DFT results

With TM, we obtain for an ordered In<sub>2</sub>S<sub>1.5</sub>Se<sub>1.5</sub>(100) slab (C2, #5) (19.6 Å thick film) an EA of 5.26 eV. Calculations on a neutral Pt-on-As antisite in Pt5TlAs (P4/mmm) (28-atom cell, from the pure elements) with DFT (PBEsol) yield an energy of formation of 2.41 eV. Calculations on HfZrTi<sub>2</sub>Sn<sub>2</sub>S<sub>12</sub> (P1, #1) with DFT-LDA yield a m<sub>h</sub>* (harmonic average over directions) of 0.835 mₑ. With HISS+SOC, we obtain for the (100) surface of Rb4KF5 (I4/mmm) (7.9 Å film) a calculated E<sub>g</sub> of 7.00 eV. Calculations on a Ti<sub>3</sub>In(111) slab (Pm-3m, #221) (11.9 Å thick film) with r2SCAN+SOC yield a work function φ of 4.34 eV. Calculations on Ag substituting for Au in CsRb2Au3As2 (R-3m) (1 in 12) with r2SCAN meta-GGA yield a substitutional energy of 0.33 eV. Calculations on a CrIr<sub>5</sub>(110) slab (P4/mmm, #123) (7.6 Å thick film) with DFT (PBEsol) yield a total magnetic moment per atom of 0.09 μB per atom. With DFT (PBEsol), we obtain for neutral Ti<sub>W</sub> in K<sub>2</sub>TiWN<sub>4</sub> (I-4, #82) (40-atom cell, μ<sub>i</sub> = μ<sub>i</sub>(pure element)) an energy of formation of 1.90 eV. With HSE06 hybrid DFT, we obtain for Ba<sub>3</sub>Si<sub>2</sub>As<sub>4</sub> (C2/c, #15) a calculated E<sub>g</sub> of 1.35 eV. With DFT (PBEsol), we obtain for a SrCu<sub>3</sub>(11-20) slab (R-3m, #166) (6.2 Å thick film) a work function φ of 3.59 eV. With r2SCAN meta-GGA, we obtain for Sc<sub>2</sub>MnTeO<sub>8</sub> (Cmmm, #65) a highest spin moment of any atom of 2.651 μB. With DFT (PBEsol), we obtain for Cd<sub>Li</sub> (14-fold site) in Li<sub>3</sub>MgAl<sub>4</sub> (P-4m2, #115) (on 1 of 12 sublattice sites) a density of electronic states g(E) within roughly 0.4 eV on either side of the Fermi level of 0.329 states/eV per atom. With HSE12, we obtain for an ordered MgIn<sub>0.75</sub>Ga<sub>0.25</sub>(110) slab (P4/mmm, #123) (11.3 Å thick film) a work function φ of 4.01 eV. With r2SCAN meta-GGA, we obtain for the (100) surface of HfZrTa2Si2 (I4mm) (9.5 Å film) a mean nearest-neighbour (NN) spacing of 2.705 Å, a z<sub>max</sub> − z<sub>min</sub> of the slab's atomic positions of 7.841 Å and a minimum nearest-neighbour distance of 2.666 Å. With DFT (PBEsol), we obtain for PdIn<sub>4</sub> (P4/nbm, #125) a density of electronic states g(E) within roughly 0.2 eV on either side of the Fermi level of 0.388 states/eV per atom. Calculations on a Cd<sub>3</sub>ZnS<sub>2</sub>Se<sub>2</sub>(010) slab (Amm2, #38) (15.8 Å thick film) with WC yield a calculated E<sub>g</sub> of 0.80 eV. With r2SCAN meta-GGA, we obtain for the (001) surface of ZrIr4Sn6 (I-42m) (14.4 Å film) a surface energy σ of 1.07 J/m². With rMS-RPBEl, we obtain for a (010)-cut slab of VMo<sub>2</sub> (~11 Å thick ({110} of the parent cubic lattice), outermost V replaced by Nb) a density of electronic states g(E) within roughly 0.2 eV on either side of the Fermi level of 0.788 states/eV per atom. Calculations on a RbLiCdS<sub>2</sub>(010) slab (C2/m, #12) (6.3 Å thick film) with PET-OMAD-S (machine-learned potential) yield a surface energy σ of 0.44 J/m². Calculations on a MgLa<sub>2</sub>HfO<sub>6</sub>(11-20) slab (R-3, #148) (11.4 Å thick film) with MS2 (remark: doubtful: it includes the strain energy of another functional's geometry) yield a surface energy σ of 1.15 J/m². Calculations on Sb<sub>2</sub>Se<sub>5</sub> (C2/m, #12) with SCAN+rVV10 yield a V/N of 32.9 Å^3/atom. With r2SCAN-L, we obtain for the (100) surface of BaIrPtGa2 (P4/nmm) (10.9 Å film) a density of electronic states g(E) within roughly 0.2 eV on either side of the Fermi level of 0.473 states/eV per atom. With r2SCAN meta-GGA, we obtain for a Sc<sub>2</sub>PBi(11-20) slab (P6<sub>3</sub>/mmc, #194) (3.8 Å thick film) a surface energy σ of 0.83 J/m². With vdW-DF3-opt2, we obtain for Y<sub>3</sub>TaPt<sub>12</sub> (P4/mmm, #123) a density of electronic states g(E) within roughly 0.4 eV on either side of the Fermi level of 0.470 states/eV per atom. Calculations on a (110)-cut slab of IrRhZnSn (approximately 9 Å thick, with Co on the outermost Ir sites) with r2SCAN meta-GGA (remark: doubtful) yield a work function φ of 4.71 eV. With DFT (PBEsol), we obtain for neutral H<sub>i</sub> in La<sub>8</sub>GeSe<sub>7</sub> (I4/mmm, #139) (32 atoms/cell) a density of electronic states g(E) within roughly 0.4 eV on either side of the Fermi level of 0.512 states/eV per atom. Calculations on TeAsI (C2/m, #12) with SCAN+rVV10 yield a calculated width of the largest electronic gap close to E<sub>F</sub> of 0.604 eV and a calculated E<sub>LUMO</sub> − E<sub>HOMO</sub> of 0.604 eV. With PET-OMat-S (machine-learned potential), we obtain for V<sub>5</sub>Ni (Cmmm, #65) a polycrystalline shear modulus in the Voigt-Reuss-Hill approximation of 50.35 GPa, a modulus of elasticity (Hill average) of 138.2 GPa, a ν<sub>H</sub> of 0.372, an aggregate compressional wave velocity V<sub>P</sub> of 6.077 km/s, a polycrystalline transverse sound velocity of 2.740 km/s and a θ<sub>D</sub>^el of 391.9 K. With WC, we obtain for neutral V<sub>Sb</sub> (site 1 of 2) in Sc<sub>4</sub>Sb<sub>3</sub>Te (Cmmm, #65) (32 atoms/cell) a density of electronic states g(E) within roughly 0.4 eV on either side of the Fermi level of 0.453 states/eV per atom. Calculations on AgSi<sub>2</sub>Bi<sub>2</sub>As (Cc, #9) with DFT (PBEsol) yield a density of electronic states g(E) within roughly 0.4 eV on either side of the Fermi level of 0.254 states/eV per atom and an E<sub>mix</sub> (ref. AgSi<sub>2</sub>As<sub>3</sub> and AgSi<sub>2</sub>Bi<sub>3</sub>, both Cc) of 33.26 meV atom⁻¹. With HSE06 hybrid DFT, we obtain for Lu<sub>Y</sub> in YCu<sub>2</sub>O<sub>4</sub> (I4<sub>1</sub>/a, #88) (on 1 of 4 sublattice sites) a net spin magnetic moment per cell of 4 μB and a highest spin moment of any atom of 0.643 μB. Calculations on the point defect Nb_Mo (site 2 of 2) in orthorhombic ReMo2TaSe8 (No. 25) (1 out of 4) with PBEsol+DMFT yield a largest persistent d-electron local moment in the paramagnet of 0.159 μB and a maximum short-time (τ = 0) d-shell moment of 1.766 μB.